compound & space group & method & computed band gap [eV] \\
\hline
3c-Fe7Se8 & - & hybrid DFT (HSE06) & 1.10 \\
Cs3AsO4 & Pnma & hybrid DFT (HSE06) & 5.15 \\
MgTaIrZn intermetallic & F-43m & hybrid DFT (HSE06) & 0.32 \\
Cs3Mo2O6F3 & P63/mmc & hybrid DFT (HSE06) & 5.70 \\
Y7CoSe5 & Cmc21 & hybrid DFT (HSE06) & 0.00 \\
ZrCrRuAl intermetallic & F-43m & hybrid DFT (HSE06) & 0.67 \\
thallium copper mercury bromide (Tl2CuHgBr6) & C2/m & r2SCAN+rVV10 & 0.76 \\
CuFe3Cr8S16 & P-4m2 & hybrid DFT (HSE06) & 0.00 \\
TiFe2Zn intermetallic & P4/mmm & DFT (r2SCAN) & 0.00 \\
strontium calcium bismuth nitride (Sr2CaBiN) & P4/mmm & r2SCAN+rVV10 & 0.37 \\
strontium lead tin selenide (SrPbSn2Se4) & P2/m & hybrid DFT (HSE06) & 0.54 \\
Ti2I3Cl3 & Pm & hybrid DFT (HSE06) & 2.28 \\